Computed values

DFT-r2SCAN predicts that TiNbRu intermetallic in I4mm, #107 has a D_calc of 8.478 g/cm3, an average nearest-neighbor distance of 2.693 angstrom, an a-axis lattice constant of 3.112 angstrom, a c-axis lattice parameter of 9.782 angstrom and a mean distance d_avg of the 14 nearest atoms from the Ti site of 2.925 angstrom.

DFT-r2SCAN gives MgHgO2 in Pmmn a D_calc of 8.606 g/cm3 and an a-axis lattice constant of 3.206 angstrom.